DFT results

Calculations on Sc4Ni2PdAu in R-3m with r2SCAN yield a ΔHf of -0.64 eV atom⁻¹. With HSE06, we obtain for Na2CeNpTe4 in #10 a theoretical energy band gap of 1.46 eV. With r2SCAN, we obtain for Ca3GaSi3 in #44 (remark: metallic, and in good metals electrons carry most of the heat) a bulk-to-shear modulus ratio of 1.38, a P-wave velocity VP of 6.37 km/s, a shear sound velocity of 3.87 km/s, an average elastic wave velocity vm of 4.27 km/s, a Debye temperature θD of 448 K and a minimum lattice thermal conductivity κ_min of 0.97 W/(m K). With r²SCAN shifted to the HSE06 gap, we obtain for NaBiWTeO8 in #82 an index of refraction at 589 nm for light polarized perpendicular to the c-axis of 2.17 and an index of refraction along c at a wavelength of 589 nm of 2.14.